Relaxed structures from a DFT study of these cases:
- the reaction Ga(NMe3)* + NMe3(g) → Ga(NMe3)2* at a top Ga atom (originally bonded to 5 F) on GaF3(01-12) at its fivefold site
- the reaction Ga(NMe3)2* + 3 F* → Ga vacancy + GaF3(NMe3)2(g) at a top Ga atom (originally bonded to 5 F) on GaF3(01-12) at its fivefold site
- the reaction Ga* + 3 F* → Ga vacancy + GaF3(g) at a top Ga atom (originally bonded to 5 F) on GaF3(01-12) at its fivefold site
- the reaction Ga* + 3 F* + 2 NMe3(g) → Ga vacancy + GaF3(NMe3)2(g) at a top Ga atom (originally bonded to 5 F) on GaF3(01-12) at its fivefold site
- the vacancy left by removing a top Ga atom (originally bonded to 5 F) and 3 F on GaF3(01-12) at its fivefold site
- the etch reaction GaF3(s) + 2 NMe3(g) → GaF3(NMe3)2(g) of bulk GaF3 (R-3c)
- a top Ga atom (originally bonded to 5 F) carrying 1 NMe3 on GaF3(01-12) at its fivefold site
- a top Ga atom (originally bonded to 5 F) carrying 2 NMe3 on GaF3(01-12) at its fivefold site

They can include metastable forms and reference structures, such as a clean host or a free molecule. Learned potentials proposed many of the starting structures, and made any amorphous part.

A slab (C6F144Ga48H18N2), relaxed in r2SCAN+rVV10 with the first 56 atoms held:
218
Lattice="14.2072 0 0 0.9766 14.1736 0 0 0 30" pbc="T T F"
F 6.819 0.623 6
F 13.922 0.623 6
F 3.511 4.167 6.001
F 10.614 4.166 6
F 7.306 7.71 6
F 14.411 7.71 6
F 3.999 11.253 6
F 11.103 11.253 6
F 2.131 0.551 7.268
F 9.235 0.551 7.268
F 4.355 1.89 7.332
F 11.459 1.89 7.331
F 5.927 4.095 7.269
F 13.031 4.095 7.268
F 1.047 5.433 7.332
F 8.151 5.433 7.331
F 2.62 7.638 7.269
F 9.723 7.638 7.268
F 4.843 8.977 7.332
F 11.947 8.977 7.331
F 6.415 11.182 7.269
F 13.519 11.181 7.269
F 1.536 12.52 7.332
F 8.639 12.52 7.331
Ga 0.254 0.226 7.605
Ga 7.357 0.226 7.605
Ga 4.05 3.77 7.606
Ga 11.153 3.77 7.605
Ga 0.742 7.313 7.606
Ga 7.846 7.313 7.605
Ga 4.538 10.857 7.606
Ga 11.642 10.857 7.605
Ga 3.792 0.278 8.02
Ga 10.896 0.278 8.02
Ga 0.484 3.821 8.02
Ga 7.588 3.821 8.02
Ga 4.28 7.365 8.02
Ga 11.384 7.365 8.02
Ga 0.973 10.908 8.02
Ga 8.076 10.908 8.02
F 7.137 2.047 8.249
F 14.241 2.047 8.249
F 2.252 3.317 8.225
F 9.355 3.317 8.225
F 3.829 5.591 8.25
F 10.933 5.591 8.249
F 6.048 6.86 8.226
F 13.151 6.86 8.225
F 7.626 9.134 8.249
F 14.729 9.134 8.25
F 2.74 10.403 8.226
F 9.844 10.403 8.225
F 4.318 12.678 8.249
F 11.421 12.678 8.249
F 6.536 13.947 8.225
F 13.639 13.947 8.225
F 4.581 3.436 9.462
F 11.684 3.439 9.464
F 1.22 7.032 9.523
F 8.316 7.016 9.501
F 5.07 10.524 9.46
F 12.173 10.541 9.451
F 1.765 14.075 9.467
F 8.866 14.067 9.457
F 3.417 0.883 9.71
F 10.529 0.889 9.708
F 7.228 4.413 9.712
F 14.337 4.378 9.728
F 3.927 7.991 9.699
F 10.986 7.958 9.702
F 7.691 11.497 9.712
F 14.788 11.566 9.684
F 5.781 0.885 10.842
F 13.323 7.974 10.821
F 1.533 9.36 10.778
F 2.961 11.531 10.84
F 10.044 11.53 10.827
F 12.406 12.887 10.849
F 12.896 0.872 10.881
F 1.027 2.221 10.927
F 8.14 2.23 10.854
F 2.48 4.39 10.891
F 9.592 4.42 10.876
F 4.834 5.775 10.887
F 11.93 5.778 10.88
F 5.309 12.866 10.861
F 6.243 7.964 10.951
F 8.584 9.315 10.955
Ga 0.491 0.445 11.22
Ga 7.586 0.465 11.203
Ga 4.287 3.997 11.21
Ga 11.401 4.012 11.216
Ga 4.752 11.088 11.2
Ga 11.85 11.108 11.193
Ga 8.056 7.533 11.3
Ga 0.921 7.594 11.355
Ga 1.197 11.066 11.406
Ga 4.044 0.462 11.459
Ga 11.138 0.476 11.469
Ga 0.732 4.017 11.519
Ga 7.849 3.998 11.472
Ga 4.479 7.555 11.458
Ga 11.629 7.571 11.476
Ga 8.31 11.109 11.473
F 2.242 0.035 11.836
F 9.33 0.055 11.83
F 10.851 2.298 11.838
F 6.035 3.56 11.813
F 7.514 5.801 11.85
F 2.732 7.105 11.812
F 9.82 7.076 11.778
F 11.312 9.414 11.791
F 6.495 10.696 11.837
F 13.601 10.718 11.812
F 8.013 12.944 11.827
F 3.767 2.28 11.86
F 13.127 3.569 11.855
F 0.418 5.808 11.869
F 4.226 9.39 11.863
F 0.964 12.903 11.859
F 11.474 11.807 12.948
F 0.117 1.029 13.03
F 7.208 1.117 12.973
F 3.927 4.618 12.99
F 11.098 4.637 13.013
F 0.632 8.281 12.961
F 4.377 11.73 12.978
F 7.656 8.068 13.105
F 4.606 0.083 13.214
F 11.693 0.13 13.231
F 8.445 3.627 13.211
F 1.796 10.759 13.18
F 8.878 10.842 13.219
F 1.166 3.596 13.297
F 4.925 7.215 13.293
F 12.14 7.252 13.253
F 10.045 8.448 13.926
F 6.358 4.545 14.323
F 2.512 0.949 14.406
F 9.613 1.064 14.419
F 12.001 2.449 14.416
F 8.684 5.979 14.373
F 12.389 9.613 14.383
F 6.767 11.702 14.394
F 13.902 11.775 14.364
F 4.975 2.37 14.472
F 9.188 13.116 14.466
Ga 4.584 4.178 14.625
F 5.391 9.496 14.572
Ga 4.991 11.294 14.638
Ga 12.076 11.375 14.614
Ga 7.807 0.732 14.653
Ga 0.709 0.75 14.715
Ga 11.636 4.243 14.709
F 1.6 5.853 14.702
Ga 8.443 7.815 14.811
Ga 1.464 11.275 14.913
F 2.016 13.074 14.862
Ga 4.332 0.617 15.042
Ga 8.152 4.257 15.032
Ga 11.462 7.874 14.982
Ga 11.397 0.713 15.056
F 13.435 4.463 15.076
Ga 4.947 7.638 15.096
Ga 8.573 11.36 15.066
Ga 1.149 4.233 15.186
F 2.98 3.624 15.335
F 11.431 5.96 15.325
F 3.302 10.874 15.302
F 6.179 0.234 15.38
F 13.262 0.333 15.419
F 7.669 2.391 15.428
F 9.987 3.801 15.407
F 8.047 9.568 15.355
F 10.434 10.938 15.388
F 4.826 12.953 15.437
F 11.962 13.027 15.434
F 4.505 5.799 15.509
F 6.71 7.364 15.532
F 0.688 2.365 15.583
F 9.722 7.658 16.127
F 3.744 8.235 16.175
F 12.371 8.192 16.425
F 0.866 10.588 16.38
F 7.678 4.774 16.632
H 0.785 7.047 16.574
F 3.92 1.13 16.664
F 11.052 1.28 16.671
F 8.196 11.946 16.669
F 1.189 4.448 17.068
H 3.931 3.481 17.31
H 13.175 5.7 17.433
C 0.855 7.565 17.529
H 14.43 8.451 17.497
H 1.889 7.844 17.709
H 2.025 2.141 17.894
C 4.211 3.601 18.351
C 13.228 6.195 18.4
H 12.543 7.042 18.391
H 4.674 4.57 18.518
H 4.9 2.794 18.614
N 14.612 6.669 18.624
C 2.305 2.211 18.941
Ga 1.682 5.097 18.875
F 3.073 6.209 19.059
H 2.982 1.386 19.176
N 2.987 3.502 19.175
H 12.968 5.495 19.19
H 1.419 2.169 19.57
H 13.981 8.283 19.83
C 14.654 7.424 19.9
F 0.611 4.394 20.131
H 1.465 7.768 20.073
C 3.383 3.591 20.602
H 14.337 6.772 20.711
H 4.077 2.778 20.834
H 3.873 4.548 20.771
H 2.496 3.513 21.224
